First-principles data

| crystal | space group | system | theory | remark | result |
|---|---|---|---|---|---|
| ordered PtGe0.5Si0.5(100) surface | Pmn2_1 | 3.7 Å film | PET-OMat-S (machine-learned potential) | - | surface formation energy 0.83 J/m^2 |
| NbTiGe2 | Cmmm | - | DFT-r2SCAN | doubtful: it includes the strain energy of another functional's geometry | formation energy per atom -0.37 eV atom⁻¹ |